{"compound": "Rh4MoAl5", "space_group": "P4/mmm", "method": "r2SCAN meta-GGA", "incompressibility [GPa]": 206}
{"compound": "Al4CuCo2Ru", "space_group": "R-3m", "method": "MACE-MPA-0 (machine-learned potential)", "incompressibility [GPa]": 171}
{"compound": "Al4Pt2W", "space_group": "R-3m", "method": "r2SCAN meta-GGA", "incompressibility [GPa]": 173}
{"compound": "ScNiLiAl", "space_group": "F-43m", "method": "HSE06 hybrid DFT", "incompressibility [GPa]": 93}
{"compound": "BiSnCu2In", "space_group": "C2/m", "method": "GGA-PBEsol", "incompressibility [GPa]": 69}
{"compound": "HfTi2PdNi3P4", "space_group": "Pm", "method": "r2SCAN meta-GGA", "incompressibility [GPa]": 169}
{"compound": "AlGa2As3", "space_group": "Cm", "method": "MACE-MPA-0 (machine-learned potential)", "incompressibility [GPa]": 72}
{"compound": "PbFeMn2", "space_group": "P4/mmm", "method": "MACE-MPA-0 (machine-learned potential)", "remark": "doubtful: it relaxed to a cell whose proportions differ from the given one's by over 8%", "incompressibility [GPa]": 81}
{"compound": "ordered In0.5Al0.5Te", "space_group": "R-3m", "method": "PET-OMAD-S (machine-learned potential)", "incompressibility [GPa]": 43}
{"compound": "AgLiNi4Zr4", "space_group": "P4/mnc", "method": "PET-OMat-S (machine-learned potential)", "incompressibility [GPa]": 114}
{"compound": "GaInPSb", "space_group": "P3m1", "method": "r2SCAN meta-GGA", "incompressibility [GPa]": 60}
{"compound": "CuIrO4", "space_group": "Cmmm", "method": "GGA-PBEsol", "remark": "doubtful", "incompressibility [GPa]": 184}
{"compound": "Ir2Ti", "space_group": "Pnma", "method": "HSE06 hybrid DFT", "incompressibility [GPa]": 297}
{"compound": "NiLaLi2", "space_group": "Cmcm", "method": "PET-OMat-S (machine-learned potential)", "remark": "doubtful: it relaxed to a cell whose proportions differ from the given one's by over 8%", "incompressibility [GPa]": 34}
{"compound": "Ga2BaTe4", "space_group": "Cccm", "method": "PET-OMat-S (machine-learned potential)", "incompressibility [GPa]": 18}
{"compound": "YNi3Si2", "space_group": "P6/mmm", "method": "HSE06 hybrid DFT", "incompressibility [GPa]": 163}
{"compound": "Bi3Tl4Sb", "space_group": "I4/mmm", "method": "HSE06 hybrid DFT", "incompressibility [GPa]": 34}
{"compound": "GaLiRb2F6", "space_group": "Fm-3m", "method": "GGA-PBEsol", "incompressibility [GPa]": 48}
{"compound": "ZrBaAs2", "space_group": "P63/mmc", "method": "SevenNet-l3i5 (machine-learned potential)", "incompressibility [GPa]": 67}
{"compound": "Ti5Mo", "space_group": "P-3m1", "system": "on the lattice of V5Mo", "method": "MACE-MPA-0 (machine-learned potential)", "incompressibility [GPa]": 264}
{"compound": "Hg2TlCsSb2", "space_group": "P-3m1", "method": "MACE-MPA-0+D3(BJ) (machine-learned potential)", "incompressibility [GPa]": 21}
{"compound": "MnFe8Pt3", "space_group": "P2/m", "method": "r2SCAN meta-GGA", "remark": "not the ground state; doubtful: it relaxed to a cell whose proportions differ from the given one's by over 8%", "incompressibility [GPa]": 176}
{"compound": "Zr3CdO", "space_group": "Cmcm", "method": "GGA-PBEsol", "incompressibility [GPa]": 133}
{"compound": "Cd2BeSe2Te", "space_group": "P3m1", "method": "GGA-PBEsol", "incompressibility [GPa]": 54}